At the AM05 level, Lu substituting for La in RbLaS2 in R-3m (1 in 7) (remark: doubtful: it includes the strain energy of another functional's geometry) shows a substitutional energy of 0.47 eV.